{"formula": "Ti3S3SeTe2", "sg": "P31m", "xc": "rVV10", "bulk elastic modulus [GPa]": 34}